Calculations on tetrakis(dimethylamido)molybdenum adsorbed on OH-terminated amorphous Ta2O5 (4.7 OH nm⁻²) (1.27 nm² surface unit cell) with transition-state theory on ωB97M-V//r2SCAN+rVV10 (remark: not checked against measurements; one patch of a glass that a learned potential made; the slab has a lower form) yield an Arrhenius desorption activation energy of the intact molecule at 250 °C of 1.51 eV, a log10 of the molecular desorption rate constant in s⁻¹ at 150 °C of 6.6, a log10 of the molecular desorption rate constant in s⁻¹ at 250 °C of 10.0 and a log10 of the molecular desorption rate constant in s⁻¹ at 350 °C of 12.3. With transition-state theory on optB88-vdW//r2SCAN+rVV10, we obtain for chlorotrimethylsilane adsorbed on a-Si3N4 slab terminated by NH2 (4.3 nm⁻²) and NH (4.3 nm⁻²) (1.16 nm² surface unit cell) (remark: not checked against measurements; one patch of a glass that a learned potential made; the slab has a lower form) an Arrhenius desorption activation energy of the intact molecule at 250 °C of 0.56 eV, a log10 of the molecular desorption rate constant in s⁻¹ at 150 °C of 9.4, a log10 of the molecular desorption rate constant in s⁻¹ at 250 °C of 10.7, a log10 of the molecular desorption rate constant in s⁻¹ at 350 °C of 11.6 and a log10 of the molecular desorption rate constant in s⁻¹ at 450 °C of 12.2. Calculations on dimethylbis(methylcyclopentadienyl)hafnium adsorbed on a full inhibitor layer of butanethiol (bound by BuSH + OH* → C4H9S* + H2O; 3.3 per nm²) on amorphous HfO2 with 6.7 OH per nm² (1.19 nm² cell) with transition-state theory on ωB97M-V//r2SCAN+rVV10 (remark: not checked against measurements; one patch of a glass that a learned potential made; with estimated vibrations) yield an Arrhenius desorption activation energy of the intact molecule at 250 °C of 0.85 eV, a log10 of the molecular desorption rate constant in s⁻¹ at 150 °C of 8.3, a log10 of the molecular desorption rate constant in s⁻¹ at 250 °C of 10.2 and a log10 of the molecular desorption rate constant in s⁻¹ at 350 °C of 11.5. With transition-state theory on rev-vdW-DF2//r2SCAN+rVV10, we obtain for RuO4 adsorbed on a full inhibitor layer of 1,2,4-triazole (bound by triazole → C2H3N3*; 3.8 per nm²), less one molecule per cell, on clean (0001) surface of ruthenium (1.57 nm² surface unit cell) (remark: not checked against measurements; with estimated vibrations) an Arrhenius desorption activation energy of the intact molecule at 250 °C of 3.42 eV, a log10 of the molecular desorption rate constant in s⁻¹ at 150 °C of -23.0, a log10 of the molecular desorption rate constant in s⁻¹ at 250 °C of -15.2 and a log10 of the molecular desorption rate constant in s⁻¹ at 350 °C of -9.9. With transition-state theory on HSE06-D3(BJ)//r2SCAN+rVV10, we obtain for Mo(CO)6 adsorbed on a full inhibitor layer of acetylacetone (enol) (bound by Hacac + OH* → C5H7O2* + H2O; 3.6 per nm²) on amorphous Al2O3 with 7.2 OH per nm² (1.11 nm² cell) (remark: not checked against measurements; one patch of a glass that a learned potential made; the slab has a lower form; with estimated vibrations) an Arrhenius desorption activation energy of the intact molecule at 250 °C of 0.39 eV, a log10 of the molecular desorption rate constant in s⁻¹ at 150 °C of 11.8 and a log10 of the molecular desorption rate constant in s⁻¹ at 250 °C of 12.7. With transition-state theory on r2SCAN+rVV10, we obtain for (dimethylamino)dimethyl(3,3,3-trifluoropropyl)silane adsorbed on clean (110) surface of tungsten (1.13 nm² surface unit cell) an Arrhenius desorption activation energy of the intact molecule at 250 °C of 1.50 eV, a log₁₀ of the Arrhenius prefactor for desorption of the intact molecule, in s⁻¹, at 250 °C of 20.1, a log10 of the molecular desorption rate constant in s⁻¹ at 150 °C of 2.3, a log10 of the molecular desorption rate constant in s⁻¹ at 250 °C of 5.7, a log10 of the molecular desorption rate constant in s⁻¹ at 350 °C of 8.0 and a log10 of the molecular desorption rate constant in s⁻¹ at 450 °C of 9.6. With transition-state theory on optB88-vdW//r2SCAN+rVV10, we obtain for bis(2,4-dimethylpentadienyl)ruthenium adsorbed on a full inhibitor layer of acetic acid (bound by AcOH + OH* → C2H3O2* + H2O; 3.4 per nm²) on OH-terminated amorphous SiO2 (4.1 OH nm⁻²) (1.45 nm² surface unit cell) (remark: not checked against measurements; one patch of a glass that a learned potential made; the slab has a lower form; with estimated vibrations) an Arrhenius desorption activation energy of the intact molecule at 250 °C of 0.90 eV, a log10 of the molecular desorption rate constant in s⁻¹ at 150 °C of 8.2, a log10 of the molecular desorption rate constant in s⁻¹ at 250 °C of 10.3 and a log10 of the molecular desorption rate constant in s⁻¹ at 350 °C of 11.6. With transition-state theory on r2SCAN+rVV10, we obtain for H2O adsorbed on a full inhibitor layer of ethanol (bound by EtOH → C2H5O* + ½ H2; 5.9 per nm²) on clean (110) surface of molybdenum (1.54 nm² surface unit cell) (remark: this method missed its lab check on layers' densities and losses; includes a rearrangement of the surface; the reference surface relaxed to a lower form) an Arrhenius desorption activation energy of the intact molecule at 250 °C of 0.58 eV, a log₁₀ of the Arrhenius prefactor for desorption of the intact molecule, in s⁻¹, at 250 °C of 16.9, a log10 of the molecular desorption rate constant in s⁻¹ at 150 °C of 10.0, a log10 of the molecular desorption rate constant in s⁻¹ at 250 °C of 11.3, a log10 of the molecular desorption rate constant in s⁻¹ at 350 °C of 12.2 and a log10 of the molecular desorption rate constant in s⁻¹ at 450 °C of 12.8. Calculations on ethanethiol adsorbed on pristine (100) surface of TiN (1.16 nm² surface unit cell) with transition-state theory on r2SCAN+rVV10 (remark: not checked against measurements) yield an Arrhenius desorption activation energy of the intact molecule at 250 °C of 0.75 eV, a log₁₀ of the Arrhenius prefactor for desorption of the intact molecule, in s⁻¹, at 250 °C of 16.4, a log10 of the molecular desorption rate constant in s⁻¹ at 150 °C of 7.5, a log10 of the molecular desorption rate constant in s⁻¹ at 250 °C of 9.3, a log10 of the molecular desorption rate constant in s⁻¹ at 350 °C of 10.4 and a log10 of the molecular desorption rate constant in s⁻¹ at 450 °C of 11.2. With transition-state theory on HSE06-D3(BJ)//r2SCAN+rVV10, we obtain for HfCl4 adsorbed on a full inhibitor layer of butylphosphonic acid (bound by BuPO3H2 + OH* → PC4H10O3* + H2O; 3.4 per nm²), less one molecule per cell, on amorphous MoO3 with 4.1 OH/nm² (model of the native oxide on Mo) (1.46 nm² surface unit cell) (remark: not checked against measurements; one patch of a glass that a learned potential made; the reference layer relaxed to a lower form; with estimated vibrations) an Arrhenius desorption activation energy of the intact molecule at 250 °C of 1.23 eV, a log10 of the molecular desorption rate constant in s⁻¹ at 150 °C of 3.1, a log10 of the molecular desorption rate constant in s⁻¹ at 250 °C of 6.0 and a log10 of the molecular desorption rate constant in s⁻¹ at 350 °C of 7.8. Calculations on 1,3-diisopropylimidazol-2-ylidene adsorbed on bare Cu(111) (1.48 nm² cell) with transition-state theory on rev-vdW-DF2//r2SCAN+rVV10 (remark: this method missed its lab check on desorption) yield an Arrhenius desorption activation energy of the intact molecule at 250 °C of 1.88 eV, a log10 of the molecular desorption rate constant in s⁻¹ at 150 °C of -4.5, a log10 of the molecular desorption rate constant in s⁻¹ at 250 °C of -0.2, a log10 of the molecular desorption rate constant in s⁻¹ at 350 °C of 2.7 and a log10 of the molecular desorption rate constant in s⁻¹ at 450 °C of 4.7.